Q: What does ωB97M-V/SMD//B3LYP-D4 give for the Si(NHSiH3)(NH2)2-NHSiH3 + H2O reaction in aqueous solution (Si–N cleavage, silicon nitride cluster model) (associative reaction in pure water with 3 more waters included explicitly) (remark: this method missed its lab check; in ωB97M-V/SMD it lies below a neighboring minimum, so is no barrier from that side)?
A: The TS3 free energy referenced to the free reactants (H transfer, 25 °C) is 40.0 kJ/mol.